## Dy$_{3}$Ag$_{3}$As$_{4}$ in I-43d
HSE results
remark: 4f levels left out
calculated band gap: 1.38 eV

## BaYCuTe$_{3}$ in Cmcm
DD-r²SCANH with spin-orbit coupling results
calculated band gap: 1.15 eV

## SrSiO3 in P-1
r²SCAN+rVV10 results
calculated band gap: 5.12 eV

## Zr$_{3}$S in Cmcm
r²SCAN+rVV10 results
calculated band gap: 0.00 eV

## KCOF$_{3}$ in P2$_{1}$/c
HSE results
calculated band gap: 8.83 eV

## Ba$_{3}$Zn$_{2}$P$_{4}$ in C2/m, start: HSE06
GW (G0W0 from HSE06) results
calculated band gap: 0.51 eV

## Ag2HgSiSe3S in Cm
HSE results
calculated band gap: 1.10 eV

## Ti$_{15}$TaS$_{32}$ in R-3m
r²SCANh results
calculated band gap: 0.00 eV

## LaCuSe$_{2}$ in P3m1
HSE results
calculated band gap: 2.17 eV

## CdZnGe2P4 in I-4
HSE results
calculated band gap: 1.86 eV

## Pd$_{3}$Te$_{4}$ in C2/m
r²SCAN results
calculated band gap: 0.00 eV
measured: Pd1.5Te2 (alloy): band gap 0 eV (a metal, no gap)

## Ca$_{4}$NCl$_{5}$ in C2/m
r²SCAN+rVV10 results
calculated band gap: 3.05 eV

## Rb$_{2}$SnO$_{2}$S in Cmcm
HSE results
calculated band gap: 3.47 eV

## ScInS$_{3}$ in Cmc2$_{1}$
TASK results
calculated band gap: 2.70 eV

## KMo$_{3}$Se$_{3}$ in P6$_{3}$/m
HSE results
calculated band gap: 0.00 eV

## WSiO$_{5}$ in C2/c
HSE results
calculated band gap: 4.26 eV

## Cu2HgSnTeSe3 in Cm
HSE results
calculated band gap: 0.26 eV

## Sc3VO6 in Ia-3
HSE results
calculated band gap: 3.18 eV

## rock-salt BaO in Fm-3m
HSE results
calculated band gap: 3.30 eV
measured: band gap 4.2 eV (single crystal)

## Zr$_{6}$CN in P-31c
LDA results
calculated band gap: 0.00 eV

## LaMoO4 in C2/c
HSE results
calculated band gap: 1.43 eV

## Sn$_{8}$Nb$_{7}$O$_{24}$(PO$_{4}$) in Cm
r²SCANh results
calculated band gap: 2.56 eV

## AlB$_{15}$Se$_{16}$ in Cm
DD-RSH-CAM with spin-orbit coupling results
calculated band gap: 2.87 eV

## Sc$_{2}$InSe$_{4}$ in C2/m
r²SCAN+rVV10 results
calculated band gap: 1.51 eV

## Nd4TiSn3O14 in R-3m
an optimally tuned hybrid results
remark: 4f levels left out
calculated band gap: 5.04 eV

## NbO2F in Cc
HSE results
calculated band gap: 4.05 eV
measured: NbO2F (ReO3 type, Pm-3m): optical gap 3.1 eV (diffuse reflectance)

## inverse trirutile Cr$_{2}$WO$_{6}$ in P4$_{2}$/mnm
HSE results
calculated band gap: 2.83 eV

## AuAlS$_{2}$ in I-42d
evGW0 results
calculated band gap: 2.23 eV

## Ag2SnSe2S in Cmc21
r²SCANh results
calculated band gap: 0.87 eV

## Zn$_{3}$Se$_{2}$S in Cc
G0W0 with spin-orbit coupling results
calculated band gap: 2.86 eV

## CaPd$_{3}$P$_{16}$F$_{48}$ in R3m
HSE results
calculated band gap: 1.37 eV

## TaV$_{2}$C$_{2}$ in R-3m
LDA results
calculated band gap: 0.00 eV